DFT results

Compound, Symmetry, System, Functional, Remark, Result
Sr8ZnBi5, "I-4, No. 82", "neutral H_i, vs. pure elements, 28 atoms/cell", HSE06 hybrid DFT, doubtful: it includes the strain energy of another functional's geometry, energy of formation -0.63 eV
Y2RhSi2, "C2/m, No. 12", -, WC, -, DOS within ~0.2 eV of EF 0.671 states/eV per atom